Simulation summary

With r²SCAN+rVV10, we obtain for NaCaSb (space group No. 216) a net magnetic moment μ of 0.0 Bohr magnetons per atom.

Calculations on MgHgBr₂ (space group No. 164) with HSE06 hybrid DFT yield a calculated band-gap energy of 2.7 eV.

With r²SCAN fit to orders, Monte Carlo, we obtain for CoGeS₃ (space group No. 132) (transition: Néel) a Néel point from a spin-model fit to magnetic orders of 159 K.

With r2SCAN meta-GGA, we obtain for Cs₃FeO₃ (space group No. 189) an atomic volume of 25 Å3/atom.

Calculations on PuNi4Cd (space group F-43m) with r2SCAN meta-GGA yield a calculated band-gap energy of 0.0 eV.

With r²SCAN+rVV10, we obtain for K3AuPb4 (space group Pmmn) a net magnetic moment μ of 0.0 Bohr magnetons per atom.

With r²SCAN+rVV10, we obtain for K₅I₄Br (space group No. 166) an atomic volume of 41 Å3/atom.

With r2SCAN meta-GGA, we obtain for Li₂Zn(CO₃)₂ (space group No. 2) a volumetric mass density of 3.21 g/cc, a decomposition energy (negative if stable) of 15 meV atom⁻¹ and a cohesive energy of the solid of 5.16 eV per atom.

With r2SCAN meta-GGA, we obtain for La₃Yb₃Sb₄ (space group No. 129) a maximum local magnetic moment of 0.11 μB, a Js of 0.00 T, an absolute value of the spin polarization at EF of 43 % and an E(lowest non-FM order) − E(FM) of 4.1 meV per magnetic atom.

Calculations on BiTeF (space group No. 156) with HSE06 hybrid DFT yield a calculated minimum vertical gap between the valence and conduction bands of 1.66 eV.

Calculations on Sc₆AmO₁₂ (space group No. 148) with r2SCAN meta-GGA yield a calculated band-gap energy of 0.5 eV.

With r²SCAN+rVV10, we obtain for Tl₂Co₃S₄ (space group No. 72) a calculated band-gap energy of 0.6 eV.

Calculations on hollandite NaMn₄O₈ (element: Na) with r²SCAN+U yield a mean binding energy of sodium in the compound of 3.00 eV per atom, an average potential vs. Na metal for complete Na removal of 3.00 V, a relative volume increase over the lattice with all sodium extracted of 2.7 %, an energy of the fully Na-extracted structure relative to competing phases of 8 meV atom⁻¹ and a strain ε_max on complete Na removal of 2.6 %.

Calculations on (AsCl₃)(AsF₃) (space group No. 2) with r²SCAN+rVV10 yield a net magnetic moment μ of 0.0 Bohr magnetons per atom.

Calculations on AuCl (space group Cmcm) with HSE06 hybrid DFT yield a calculated minimum vertical gap between the valence and conduction bands of 4.15 eV.

With r2SCAN meta-GGA, we obtain for LaYBi (space group I4/mmm) a volumetric mass density of 7.33 g/cc, a decomposition energy (negative if stable) of 21 meV atom⁻¹, a cohesive energy of the solid of 4.30 eV per atom and a Fermi-level density of states of 0.63 per eV per atom.